First-principles data

## AgCo3 (Pmmn)
DFT-r2SCAN results
volume: 12.6 Å³/atom

## CdMgSSe (Pmc21)
MACE-MPA-0 (machine-learned potential) results
bulk modulus: 46 GPa

## AlGaInScAs4 (Pm)
DFT-r2SCAN results
formation energy: -0.59 eV/atom

## AlNiRh2 (Fm-3m)
DFT-HSE06 results
magnetic moment: 0.59 μB/atom

## KNaGdTaO5 (P4/nmm)
HISS results
largest spin moment on one atom: 6.953 μB

## W2Ca3N6 (I4/mmm), (101) facet, t_film = 11.4 Å
DFT-HSE06 results
calculated smallest direct gap: 1.298 eV

## CoFe6 (R-3m), (0001) facet, t_film = 5.7 Å
DFT-HSE06 results
remark: doubtful: it includes the strain energy of another functional's geometry
surface energy: 2.51 J/m2

## PbSr4S5 (I4/mmm), (100) facet, t_film = 6.3 Å
HISS results
electron affinity: 3.49 eV

## In4PAs3 (Pmn21), (100) surface, 10.7 Å film
HISS results
calculated band gap: 1.65 eV

## FePd7 (Fmmm), Pt substituting for Pd (next to 12 Pd), 1 in 28
WC results
density of states within about 0.4 eV of the Fermi level: 1.118 states/eV per atom
spin polarisation near the Fermi level: -19.58 %
net spin moment of the cell: 21.81 μB
largest spin moment on one atom: 3.324 μB

## MnCu2SiS4 (I-42m)
PBEsol+DMFT results
largest lasting moment of a d shell in the paramagnet: 4.790 μB
largest instantaneous moment of a d shell: 4.812 μB

## PdIrSi2 (Pmc21), (110) facet, t_film = 9.0 Å
DFT-PBEsol results
work function: 4.60 eV

## AlAu (Pnma), (100) facet, t_film = 12.4 Å
DFT-HSE06 results
calculated band gap: 0.00 eV
experiment: bulk AlAu (phase not stated): band gap 0 eV (metallic, no gap)

## Al4In2AsSb5 (P1), neutral point defect V_Al (site 3 of 4), 24-atom cell, μ_i = μ_i(pure element)
DFT-PBEsol results
remark: doubtful
formation energy: 2.16 eV

## Zn4RhSc (F-43m), point defect W_Sc, 1 out of 4
mBEEF results
net spin moment of the cell: 3 μB
largest spin moment on one atom: 1.583 μB

## VCrCsCl6 (P312), (11-20) facet, t_film = 6.2 Å
DFT-HSE06 results
surface energy: 0.17 J/m2